Computed values

Pt, point defect Mn_Pt, site fraction 1/27
functional: DFT (PBEsol)
unit-cell edge length a: 3.910 Å
⟨dNN⟩ (dopant site, 12-fold coordination): 2.734 Å
relative change in mean atomic volume: -0.468 %

Hf2GeSiO8 (C2/m)
functional: DFT (PBE)
ρ_calc: 7.514 g/cc
average nearest-neighbor distance: 1.884 Å
unit-cell edge length a: 9.237 Å
b-axis length: 6.047 Å
unit-cell edge length c: 4.636 Å
conventional-cell β: 91.32 °

tungsten titanium oxide WTiO4 (Imm2)
functional: DFT (PBEsol)
density of electronic states g(E) within roughly 0.2 eV on either side of the Fermi level: 0.293 states/eV per atom

CoNiGe2 (Pmc21)
functional: rev-vdW-DF2
calculated bandgap: 0.00 eV

intermetallic Fe4Ni (Fmmm)
functional: EAM (force field)
modulus of rigidity (Hill average): 54.36 GPa
Hill-averaged Young's modulus: 148.2 GPa

indium gallium phosphide InGaP2 (P3m1), (11-20) surface, 8.0-Å-thick slab
functional: r2SCAN meta-GGA
surface energy: 0.64 J m-2

magnesium zinc tin oxide MgZnSnO4 (Imma)
functional: DFT (PBE)
formation energy per atom: -1.85 eV atom⁻¹

WZ InP, (10-10) surface, 14.3-Å-thick slab
functional: HSE06@PBE
electron affinity χ: 3.77 eV
measured: InP (cubic, F-43m): electron affinity = 4.4 eV